First-principles data

hybrid DFT (HSE06) run on Mn3GaVSe8 (#160), neutral Ga-on-Mn antisite defect, supercell of 26 atoms finished: cell spin magnetic moment = 22 Bohr magnetons, maximum site-projected spin moment = 4.093 Bohr magnetons
hybrid DFT (HSE06) run on Ti3Cu2Al4 (C2/m), (010) surface, 8.5 Å film finished: electronic density of states near the Fermi level (within about 0.2 eV) = 0.454 states/eV per atom
DFT-LDA run on ordered CdSe0.5Te0.5(100) slab (#31), 8.9 Å slab (remark: doubtful: it includes the strain energy of another functional's geometry) finished: surface energy = 0.4 J m⁻²
r2SCAN+D3(BJ) run on Hf2ZrSe2Te4 (#156) finished: electronic density of states near the Fermi level (within about 0.4 eV) = 0.164 states/eV per atom
hybrid DFT (HSE06) run on HfZr2MoC4 (#160), W-for-Mo substitution, 1 out of 4 (remark: doubtful: the cells may differ in a second way, such as a distortion that only some of them made, so their differences needn't come from the stated change) finished: ΔE_sub = -0.3 eV
hybrid DFT (HSE06) run on SrMgPdSi2 (#119) finished: electronic density of states near the Fermi level (within about 0.2 eV) = 0.255 states/eV per atom
MACE-MPA-0 (machine-learned potential) run on Sc2Co3RhSn2 (#69) finished: G_Hill = 52.01 GPa, Young's modulus (Voigt–Reuss–Hill average) = 136.2 GPa, ω_max(Γ) of the simulation cell = 218.7 cm⁻¹, energy of mixing ΔE_mix (reference states: ScCo2Sn and ScRh2Sn, both in space group P4/mmm) = 18.07 meV atom⁻¹, Poisson's ratio νH in the Hill approximation = 0.310, longitudinal wave speed cL in a polycrystal = 4.803 km s⁻¹
SCAN+rVV10 run on Ge2Bi3SbTe8 (#1), neutral Te-on-Bi antisite defect (site 1 of 3), 28-site supercell, all Δμ = 0 relative to the elemental phases (remark: doubtful: it includes the strain energy of another functional's geometry) finished: E_form = 1.0 eV
hybrid DFT (HSE06) run on Ta2Co(100) slab (#140), 6.1 Å slab finished: electronic density of states near the Fermi level (within about 0.2 eV) = 0.734 states/eV per atom
PBEsol+D3(BJ) run on Ga3Al2P3Sb2 (#8), S-for-P substitution (site 2 of 2), 1 out of 9 (remark: doubtful: it includes the strain energy of another functional's geometry) finished: ΔE_sub = -0.2 eV
N12 run on Ni2CuIn2(10-10) slab (#164), 7.1 Å slab (remark: doubtful: it includes the strain energy of another functional's geometry) finished: surface energy = 1.5 J m⁻²
DFT (PBEsol) run on TaNb3W4 (Pmmm) finished: electronic density of states near the Fermi level (within about 0.4 eV) = 0.704 states/eV per atom, G_Hill = 84.10 GPa, Young's modulus (Voigt–Reuss–Hill average) = 227.2 GPa, Poisson's ratio νH in the Hill approximation = 0.351
hybrid DFT (HSE06) run on V10Mn(001) slab (#12), 14.6 Å slab finished: work function = 3.9 eV
hybrid DFT (HSE06) run on Mg3Cd2HgS6 (#8), Cu-for-Cd substitution (site 2 of 2), 1 out of 6 (remark: doubtful: it includes the strain energy of another functional's geometry) finished: ΔE_sub = 1.8 eV
rVV10 run on VW2TaS8 (#156), neutral vanadium self-interstitial, supercell of 36 atoms finished: maximum host-atom displacement Δr_max = 0.187 Å
DFT (PBEsol) run on SrMg2Y (P4/mmm), neutral Y-on-Sr antisite, 32-atom cell, from the pure elements finished: E_form = 0.1 eV
DFT (r2SCAN) run on Ag7Au2 (#12) finished: bulk modulus K = 113 GPa
DFT (r2SCAN) run on SrCaPtAl(11-20) slab (#160), 10.8 Å slab finished: surface energy = 0.8 J m⁻²
optB88-vdW run on K2Pd3Te4(001) slab (#69), 20.2 Å slab finished: ionization potential (IP) = 3.7 eV
hybrid DFT (HSE06) run on Zr2TiN(010) slab (#71), 6.1 Å slab finished: calculated E_gap = 0.0 eV
r2SCAN+D3(BJ)+SOC run on Y5Ag(110) slab (#123), 7.5 Å slab finished: surface energy = 1.1 J m⁻²
hybrid DFT (HSE06) run on CaIn2Ge2 (P-3m1), (11-20) surface, 4.4 Å film finished: EA = 3.8 eV
vdW-DF-C09 run on ZrNi4In (F-43m) finished: electronic density of states near the Fermi level (within about 0.4 eV) = 0.846 states/eV per atom
rMS-RPBEl run on WCuAl (#151) (remark: doubtful: it includes the strain energy of another functional's geometry) finished: formation energy = 0.2 eV/atom
hybrid DFT (HSE06) run on CaPdTeO6 (#149) finished: average volume per atom = 13 Å³ per atom
DSH run on MgCd2Zn4O7 (Cm), neutral O vacancy (site 5 of 7), 42-atom cell finished: calculated widest band gap in the vicinity of the Fermi level = 2.179 eV, calculated gap between the highest occupied and lowest unoccupied levels = 2.179 eV
DFT (r2SCAN) run on LaPbSbO6 (P312) finished: average volume per atom = 15 Å³ per atom
DFT (r2SCAN) run on Ba2CoPtO6 (Fm-3m) (remark: not the ground state) finished: lattice parameter a = 8.009 Å
PET-OMAD-S (machine-learned potential) run on In3Ga2Te5 (I4/mmm) finished: formation energy = -0.3 eV/atom
MACE-MPA-0 (machine-learned potential) run on TaW3S3Se5 (P3m1), neutral W vacancy (next to 3 S and 3 Se), 36-atom cell, from the pure elements (remark: doubtful: it includes the strain energy of another functional's geometry) finished: E_form = 3.6 eV
hybrid DFT (HSE06) run on Ru5Rh (P-6m2), (11-20) surface, 8.1 Å film finished: electronic density of states near the Fermi level (within about 0.2 eV) = 0.931 states/eV per atom
hybrid DFT (HSE06) run on ScPtZn (#63), neutral Pt self-interstitial, 36-site supercell, all Δμ = 0 relative to the elemental phases (remark: doubtful: it includes the strain energy of another functional's geometry) finished: E_form = 0.7 eV